Compound, Case, Functional, Remark, Result
"CH3NH* -> CH3N* + H* on PtSi(011) with Si termination, in the b < a < c setting", -, r2SCAN+rVV10//rev-vdW-DF2, not checked against measurements; the surface itself rearranges, reaction energy for separately adsorbed reactants and products 0.65 eV
MoO(OH)Br2* → MoO2Br2* + H* on the Si-terminated Mo3Si(110) surface, -, rev-vdW-DF2, this method puts whole depositions too far uphill, reaction energy for separately adsorbed reactants and products -0.06 eV
dissociation of adsorbed NHN into adsorbed N2 and H on Ru(10-15), -, RPBE//rev-vdW-DF2, not checked against measurements, reaction energy for separately adsorbed reactants and products -0.26 eV
amorphous SiO2 with 4.1 OH per nm², "reaction O-H* + Ru(EtCp)2 → O-Ru(EtCp)* + EtCpH (Ru(EtCp)2 = bis(ethylcyclopentadienyl)ruthenium) at a full inhibitor layer of CF3COOH (bound by CF3COOH + OH* → C2O2F3* + H2O; 3.4 per nm²), less one molecule per cell,, 1.45 nm² cell", HSE06-D3(BJ)//r2SCAN+rVV10, not checked against measurements; one patch of a glass that a learned potential made; the separated products may be too high; the slab has a lower form, reaction energy between isolated reactants and isolated products 2.10 eV